{"compound": "beryllium oxide (BeO)", "space_group": "F4̄3m", "system": "(1 1 0) surface plane, 10.8 Å slab", "method": "LAK", "computed E_gap [eV]": 6.50, "lab value": "bulk BeO (wurtzite, P63mc): band gap = 10.5 eV (approximate value)"}
{"compound": "Ba₄AuAg₂", "space_group": "C2/m", "method": "PET-OMAD-S (machine-learned potential)", "atomic volume [Å^3/atom]": 39.0}
{"compound": "AgInSe₂O₈", "space_group": "C2/m", "method": "RS-DDH", "computed widest DOS gap near the Fermi level EF [eV]": 4.498, "computed HOMO-LUMO gap [eV]": 4.498}
{"compound": "BaMoSbO6", "space_group": "P312", "method": "PET-OMAD-S (machine-learned potential)", "lowest zone-center optical phonon frequency (negative if imaginary) [1/cm]": 77.10}
{"compound": "(1 0 0)-oriented TaWMo surface", "space_group": "Fmm2", "system": "7.9 Å slab", "method": "rev-vdW-DF2", "electronic DOS in a window of about ±0.2 eV centered on the Fermi energy [states/eV per atom]": 0.995}
{"compound": "TiNi₇", "space_group": "P6̄m2", "system": "point defect Heᵢ⁰, Ni-rich case, periodic cell with 24 atoms", "method": "SevenNet-0 (machine-learned potential)", "E_f [eV]": 0.01}
{"compound": "lanthanum zirconate pyrochlore", "system": "point defect Ca_Zr, on 1 of 8 sublattice sites", "method": "r²SCAN", "lattice constant a [Å]": 10.86, "mean dopant–neighbour distance over the 6 closest atoms [Å]": 2.300, "relative change in mean atomic volume [%]": 1.345}
{"compound": "Mg₇Al", "space_group": "I4/mmm", "system": "point defect v_Mg⁰ (next to 12 Mg), Al-rich case, periodic cell with 40 atoms", "method": "TPSS", "remark": "doubtful: it includes the strain energy of another functional's geometry", "E_f [eV]": 0.88}
{"compound": "Ti₂Nb₅Mo", "space_group": "I4/mmm", "system": "point defect W_Nb (14-fold site), on 1 of 20 sublattice sites", "method": "HSE06", "substitution energy [eV]": 0.04}
{"compound": "SrSn₂Te₃", "space_group": "C2/m", "method": "LDA", "computed minimum direct band gap [eV]": 0.667}
{"compound": "ScCoPtGa", "space_group": "F4̄3m", "method": "PBEsol", "remark": "without LO-TO splitting", "maximum zone-center phonon frequency (no LO-TO splitting) [1/cm]": 274}
{"compound": "CsLiMnTe2", "space_group": "I-4m2", "system": "Cr substituting for Mn, 1 in 5", "method": "PET-OMat-S (machine-learned potential)", "remark": "not the ground state", "substitution energy [eV]": 0.75}
{"compound": "Ba₃EuTi₄O₁₀", "space_group": "I4/mmm", "method": "MACE-MPA-0 (machine-learned potential)", "shear modulus (VRH average) [GPa]": 58.17, "Hill-averaged Young's modulus [GPa]": 149.5, "highest Γ-point phonon frequency of the simulation cell [1/cm]": 559.9, "enthalpy of mixing ΔH_mix from the P4/mmm end members Ba₂Ti₂O₅ and Eu₂Ti₂O₅ [meV/atom]": 26.30, "Poisson's ratio (Hill)": 0.285, "longitudinal wave speed cL in a polycrystal [km s⁻¹]": 5.810}
{"compound": "Y₃Sc₂InN₆", "space_group": "Cmmm", "method": "r²SCAN", "atomic volume [Å^3/atom]": 13.3}
{"compound": "BaMg₂Ag₂Ga₂", "space_group": "R3̄m", "system": "point defect Zn_Ga, on 1 of 8 sublattice sites", "method": "PBEsol", "substitution energy [eV]": 0.40}
{"compound": "Zr₆AuGa", "space_group": "Pm3̄", "system": "point defect Si_Ga, on 1 of 4 sublattice sites", "method": "MACE-MPA-0 (machine-learned potential)", "substitution energy [eV]": -0.27}
{"compound": "silver nickelate (AgNiO₂)", "space_group": "C2/c", "system": "(0 0 1) surface plane, 5.0 Å slab", "method": "HSE06", "computed E_gap [eV]": 1.25}
{"compound": "(1 1 0)-oriented Pt₅Al surface", "space_group": "P4/mmm", "system": "5.9 Å slab", "method": "HSE06", "remark": "doubtful: it includes the strain energy of another functional's geometry", "surface formation energy [J/m²]": 1.85}
{"compound": "AlCu", "system": "film, in (010) orientation,, ca. 8 Å thick, in the ordered crystal's own setting", "method": "HISS", "computed E_gap [eV]": 0.00}
{"compound": "Mn3Pd7", "space_group": "C2/m", "system": "(100) surface, 13.6 Å film", "method": "PBEsol", "remark": "not the ground state", "total magnetic moment per atom [Bohr magnetons per atom]": 1.37}
{"compound": "MoCoGa", "space_group": "I4mm", "method": "PBEsol", "E_form [eV/atom]": -0.17}
{"compound": "ZrTa₅Mo₆", "space_group": "C2/m", "system": "point defect v_Mo⁰ (14-fold site), supercell size: 24 atoms, reference: pure elements", "method": "r²SCAN", "E_f [eV]": 2.86}
{"compound": "YPt3As", "space_group": "I4mm", "method": "r²SCAN+SOC", "E_form [eV/atom]": -0.89}
{"compound": "dizirconium silicide (Zr₂Si)", "space_group": "P6̄2m", "method": "PBEsol", "compression modulus [GPa]": 133}
{"compound": "GdAl2Si2", "space_group": "P-3m1", "method": "r²SCAN", "electronic DOS in a window of about ±0.4 eV centered on the Fermi energy [states/eV per atom]": 0.318, "spin polarisation near the Fermi level [%]": 0.44, "largest atomic spin magnetic moment [Bohr magnetons]": 6.846}
{"compound": "Cs₂PbF₂Cl₂", "space_group": "I4/mmm", "method": "PET-MAD-S 1.6 (machine-learned potential)", "shear modulus (VRH average) [GPa]": 11.93, "Hill-averaged Young's modulus [GPa]": 30.79, "elastic stiffness constant C11 [GPa]": 58.33, "elastic stiffness constant C12 [GPa]": 18.83, "elastic stiffness constant C13 [GPa]": 8.32, "elastic stiffness constant C33 [GPa]": 39.82}
{"compound": "NbPtCu", "system": "(11-20) film, about 9 Å thick, with Ni for the outermost Cu", "method": "v2-sregTM", "electronic DOS in a window of about ±0.2 eV centered on the Fermi energy [states/eV per atom]": 0.879}
{"compound": "Mg₃Hf₃Zr", "space_group": "P6₃/m", "method": "PET-MAD-S 1.6 (machine-learned potential)", "remark": "without LO-TO splitting", "maximum zone-center phonon frequency (no LO-TO splitting) [1/cm]": 264}
{"compound": "(0 1 0)-oriented Ti₂TaAl₃ surface", "space_group": "Cmmm", "system": "17.8 Å slab", "method": "optB88-vdW", "computed E_gap [eV]": 0.00}
{"compound": "sodium copper trifluoride (NaCuF₃)", "space_group": "Pnma", "system": "(0 0 1) surface plane, 8.1 Å slab", "method": "r²SCAN", "remark": "doubtful: two programs disagree under PBEsol", "largest atomic spin magnetic moment [Bohr magnetons]": 0.779}
{"compound": "gallium (Ga)", "space_group": "Cmcm", "system": "(0 1 0) surface plane, 4.0 Å slab", "method": "HSE06", "computed E_gap [eV]": 0.00, "lab value": "bulk Ga (phase not stated): band gap = 0 eV (a metal, no gap)"}
{"compound": "(0 0 1)-oriented La₂AsSe surface", "space_group": "I4₁/amd", "system": "12.1 Å slab", "method": "r²SCAN+SOC", "surface formation energy [J/m²]": 0.63}